Simulation summary

Within GGA-PBEsol, Cu diffusion in fcc Al (bulk) (remark: the same calculation in r2SCAN missed its lab check) is found to have a migration energy of the substitutional copper–aluminum vacancy complex of 0.59 eV.